When Sn4SSeTe2 in Pm is calculated with rSCAN (remark: doubtful), the me* is 0.14 m_e. We ran LDA on AlYN2 in #166 and found that its Debye temperature from elastic constants is 652.1 K. We ran rigid-ion Morse (force field) on Ti2NiCoO6 in #146 (under +2.25% shear between [1-100] and [11-20]) and found that its E_strained − E_unstrained is 1.638 meV/atom and its tangential stress is 2.222 GPa. We ran PBE on Bi2Li2Se3S in #44 and found that its E_f is -0.70 eV/atom. When Ga4TeSe3 in #156 (+1% (0001) biaxial strain, out-of-plane dimension fixed) is calculated with GW (G0W0 from PBE), the theoretical Eg^dir is 0.946 eV. When Pb3MgS2Se2 in #8 is calculated with PBEsol, the ρ is 7.201 g/cm3, the average distance from each atom to its closest neighbor is 2.787 Å, the unit cell dimension a is 13.69 Å, the b is 4.118 Å, the cell parameter along the c axis is 7.227 Å and the β (conventional cell) is 100.8 degrees. We ran PBE on ZnNa2Se2 in #72 and found that its me* is 0.18 m_e. We ran PBEsol on RbPbI2Br in Pmmm (at 1.5 GPa) and found that its volume is 39.8 A^3/atom.